{"formula": "NbMoB2", "sg": "Amm2", "xc": "rSCAN", "density of states within about 0.4 eV of the Fermi energy [states/eV per atom]": 0.364}
{"formula": "orthorhombic Rh₂PtCdO₆", "sg": "Cmmm, #65", "xc": "r²SCAN", "density of states within about 0.4 eV of the Fermi energy [states/eV per atom]": 0.605}